According to r2SCAN, BaCaAl4O8 (Imm2) (remark: signs depend on the cell's orientation) has an ionic contribution to the clamped EO tensor element r33 of -0.54 pm/V and an ionic contribution to the clamped EO tensor element r23 of -0.01 pm/V.